Calculated properties

With r2SCAN+rVV10, we obtain for a surface O atom (bonded to Hf, and to N of the adsorbate; 0.4 Å above the adsorbate-free surface's top heavy atom; one of 2 alike) beside reacted NF3 (split into N (on O) and 3 × F (on Hf)) on bare m-HfO₂(001) surface (coverage 0.95 per nm²) (remark: the surface is metastable, as it has a lower form; other products may be lower) a d(O–Hf) of 2.09 angstrom and a substrate–adsorbate bond distance d(O–N) of 1.28 angstrom.